First-principles data

We ran PBEsol on a neutral V(Mg) center in AgMgSb [I-4m2, No. 119] (+1.2% biaxial strain in the (001) plane, 24-atom supercell) and found that its density of states within about 0.4 eV of the Fermi level is 0.222 states/eV per atom.

We ran r2SCAN on MoTe2 [P21/m, No. 11] and found that its density of states within about 0.4 eV of the Fermi level is 0.321 states/eV per atom.

We ran PBE on a Pb(Mo) center in bcc Mo (1 of 32 replaced) and found that its density of states within about 0.4 eV of the Fermi level is 0.616 states/eV per atom.

We ran r2SCAN on a Hg(Au) center in Ag3AuIn [R3m, No. 160] (biaxial ε_∥ = +1.5% on (0001), 25% Hg) and found that its density of states within about 0.4 eV of the Fermi level is 0.290 states/eV per atom.

We ran LDA on Al3NiPd2Y3 [P-6, No. 174] and found that its density of states within about 0.4 eV of the Fermi level is 0.681 states/eV per atom and its energy of mixing from YNiAl and YPdAl in the P-62m structure is 11.25 meV/atom.

We ran PBEsol on a S(C) center in CHf2N2Ti [P3m1, No. 156] (1 of 4 replaced) and found that its density of states within about 0.4 eV of the Fermi level is 0.301 states/eV per atom.

We ran PBE on HfO4W [Cmmm, No. 65] (remark: doubtful) and found that its density of states within about 0.4 eV of the Fermi level is 0.626 states/eV per atom.

When a Pt(Ni) center in cubic Laves phase HfNi2 (1 of 16 replaced) is calculated with PBE, the density of states within about 0.4 eV of the Fermi level is 0.760 states/eV per atom.

When a neutral Zr-on-Nb antisite in Zr2NbMoN4 [Pmm2] (32-atom cell) is calculated with LDA, the density of states within about 0.4 eV of the Fermi level is 0.381 states/eV per atom.

When a Cl(C) center in CNNbTi [R3m, No. 160] (14.3% Cl doping) is calculated with PBEsol, the density of states within about 0.4 eV of the Fermi level is 0.406 states/eV per atom.

We ran PBEsol on a Pb(Tl) center in D023 Pd3Tl (25% Pb doping) and found that its density of states within about 0.4 eV of the Fermi level is 0.429 states/eV per atom.

We ran LDA on As substituting for S (site 2 of 5) in Ti3S5Se [P3m1] (1 in 20) and found that its density of states within about 0.4 eV of the Fermi level is 0.302 states/eV per atom.

When AgPb [Pm-3m] is calculated with r2SCAN, the density of states within about 0.4 eV of the Fermi level is 0.323 states/eV per atom and the energy of mixing from Pb and Ag in the Im-3m structure is 87.98 meV/atom.

When a P(Te) center in BiCuOTe [P4/nmm, No. 129] (1 of 8 replaced) is calculated with PBE+D3(BJ), the density of states within about 0.4 eV of the Fermi level is 0.185 states/eV per atom.

When Ta substituting for Mo in a sheet of WMoTe4 (1 in 6) is calculated with PBE, the density of states within about 0.4 eV of the Fermi level is 0.271 states/eV per atom.

We ran LDA on substitutional vanadium on the Nb site in N3NbTi2 [I4/mmm, No. 139] (1 of 5 replaced) and found that its density of states within about 0.4 eV of the Fermi level is 0.439 states/eV per atom.

We ran PBE on fcc La and found that its density of states within about 0.4 eV of the Fermi level is 1.748 states/eV per atom, its Drude plasma energy (mean over directions) is 5.250 eV and its resistivity times mean free path, ρλ (mean over directions) is 7.938 10⁻¹⁶ Ω m².

When an Al(Ge) center in GeSb2Te4 [R-3m, No. 166] (1 of 4 replaced) is calculated with rev-vdW-DF2, the density of states within about 0.4 eV of the Fermi level is 0.425 states/eV per atom.

We ran RPBE+D3 on Ag2La [Imma, No. 74] and found that its density of states within about 0.4 eV of the Fermi level is 0.789 states/eV per atom.

When a neutral Cu(i) center in Br2PRbTi [P-6m2, No. 187] (supercell of 35 atoms) is calculated with r2SCAN, the density of states within about 0.4 eV of the Fermi level is 0.271 states/eV per atom.

When Ag6InSn [P4/mmm] is calculated with MS2 (remark: doubtful: the k-mesh, or the interpolation on it, may be too coarse), the density of states within about 0.4 eV of the Fermi level is 0.254 states/eV per atom.

When an Au(Pt) center (next to 5 In and 3 Mg) in In3MgPt2 [R3m, No. 160] (1 of 8 replaced) is calculated with r2SCAN, the density of states within about 0.4 eV of the Fermi level is 0.365 states/eV per atom.

When a Sb(Si) center (next to 4 Ge, 5 Ni and 1 Pt) in GeNi2Pt2Si3 [P4mm, No. 99] ((001)-oriented, in-plane biaxial strain of -2%, 1 of 12 sites doped) is calculated with PBE, the density of states within about 0.4 eV of the Fermi level is 0.350 states/eV per atom.

When a neutral Te vacancy (next to 2 Ga and 1 V) in GaVTe4 [P2/m] (24-atom cell) is calculated with PBE+D3(BJ), the density of states within about 0.4 eV of the Fermi level is 0.557 states/eV per atom, the spin polarisation near the Fermi level is -4.17 %, the net spin moment of the cell is 0.176 μB and the largest spin moment on one atom is 1.225 μB.